First-principles data

At the r²SCAN on HSE06 geometries level, lithium replacing aluminum paired with germanium replacing aluminum (LiAl–GeAl) in w-aluminum nitride (charge +1, spin 1, about C1 symmetry, nucleus: Al with 4 N at 1.87 to 1.90 Å, 4.62 Å from the atom with the most spin) (remark: the ground state is unsure) shows a quadrupole coupling constant CQ(²⁷Al) of 4.76 MHz and an atomic spin population (Voronoi partitioning) of -0.005 electrons.
At the DD-PBE0 on HSE06 geometries level, vanadium (V, which isn't a vacancy) on Al's site in α-Al2O3 (R-3c) (charge -1, spin 3/2, about C3 symmetry, nucleus: Al with 6 O at 1.81 to 1.98 Å, 3.52 Å from the atom with the most spin, mean of 3 alike) shows a quadrupole coupling constant CQ(²⁷Al) of -3.82 MHz and an atomic spin population (Voronoi partitioning) of 0.002 electrons.